r2SCAN+rVV10 run on ZnMe2 adsorbed on hydroxylated monoclinic HfO2(-111), with 2.3 terminal OH and 2.3 bridging OH per nm², coverage 0.76 per nm², intact finished: shortest bond from adsorbate Zn to surface Hf = 2.86 Å, shortest bond from adsorbate C to surface Hf = 2.58 Å, shortest bond from adsorbate Zn to surface O = 2.12 Å, largest change in Zn-C bond length on adsorption = 0.129 Å